Within PBEsol+U, Sr$_2$CeMnO$_6$ in P2$_1$/c, no. 14 is found to have a change of the mean refractive index with pressure of -3.80 10⁻³ per GPa, a largest stress-optic coefficient of 17.54 per TPa, a largest acousto-optic figure of merit for longitudinal sound of 6.09 10⁻¹⁵ s³/kg and a largest Brillouin figure n⁷p²/ρv of 114 10⁻⁹ m² s/kg.